DFT results

SrAgP (space group #194) by DD-RSH-CAM with spin-orbit coupling => calculated excess of the least direct gap over the band gap by DD-RSH-CAM 0.00 eV
LiGa2IBr6 (space group #4) by DD-RSH-CAM with spin-orbit coupling => calculated excess of the least direct gap over the band gap by DD-RSH-CAM 0.00 eV
Ca3BN3 (space group #123) by DD-RSH-CAM => calculated excess of the least direct gap over the band gap by DD-RSH-CAM 0.01 eV
CuPS3 (space group #21) by DD-RSH-CAM with spin-orbit coupling => calculated excess of the least direct gap over the band gap by DD-RSH-CAM 0.24 eV
NaTl3Se4 (space group #97) by DD-RSH-CAM with spin-orbit coupling => calculated excess of the least direct gap over the band gap by DD-RSH-CAM 0.04 eV
KMgInSb2 (space group #119) by DD-RSH-CAM with spin-orbit coupling => calculated excess of the least direct gap over the band gap by DD-RSH-CAM 0.07 eV
lanthanum oxide fluoride (space group #189) by DD-RSH-CAM with spin-orbit coupling => calculated excess of the least direct gap over the band gap by DD-RSH-CAM 0.00 eV
LuBiO3 (space group #62) by DD-RSH-CAM with spin-orbit coupling => calculated excess of the least direct gap over the band gap by DD-RSH-CAM 0.00 eV
TlInBr2 (space group R-3m) by DD-RSH-CAM with spin-orbit coupling => calculated excess of the least direct gap over the band gap by DD-RSH-CAM 0.01 eV
aluminium triazide (space group #148) by DD-RSH-CAM => calculated excess of the least direct gap over the band gap by DD-RSH-CAM 0.52 eV
KTl3Cl4 (space group #123) by DD-RSH-CAM with spin-orbit coupling => calculated excess of the least direct gap over the band gap by DD-RSH-CAM 0.30 eV
CaInI3 (space group #63) by DD-RSH-CAM with spin-orbit coupling => calculated excess of the least direct gap over the band gap by DD-RSH-CAM 0.16 eV
Mg4TeSe3 (space group I-42m) by DD-RSH-CAM with spin-orbit coupling => calculated excess of the least direct gap over the band gap by DD-RSH-CAM 0.00 eV
CsSr2Br4Cl (space group #140) by DD-RSH-CAM with spin-orbit coupling => calculated excess of the least direct gap over the band gap by DD-RSH-CAM 0.00 eV
KLuP2S6 (space group #43) by DD-RSH-CAM with spin-orbit coupling => calculated excess of the least direct gap over the band gap by DD-RSH-CAM 0.01 eV
LuGaO3 (space group #194) by DD-RSH-CAM with spin-orbit coupling => calculated excess of the least direct gap over the band gap by DD-RSH-CAM 0.26 eV